an unsaturated bond on a Si atom bonded to three other Si atoms, close to the interface of HfO<sub>2</sub> on Si(001) (0.7 Å into the Si from interface 2, the lower (001) face of Si against HfO2, total charge 0, reaction: Si-H + NH3 → Si-NH2 + H2) was studied in RPBE (remark: one path at one site in one model; an end point may not be fully relaxed; more than one step, with one saddle converged; not checked against measurements), where its energy of the transition state with respect to a lone neutral passivated site and a free NH<sub>3</sub> molecule equals 1.37 eV.